First-principles data

At the r²SCAN level, Sn₆Ir₄Ba (I4̄2m, No. 121) shows a barium 5p occupation number per atom of 5.9, an EF-referenced center of mass of the occupied Ba 5p partial DOS of -13.55 eV, an iridium 5d occupation number per atom of 8.2, an EF-referenced center of mass of the occupied Ir 5d partial DOS of -3.20 eV, a tin 5s occupation number per atom of 1.5 and an EF-referenced center of mass of the occupied Sn 5s partial DOS of -8.06 eV.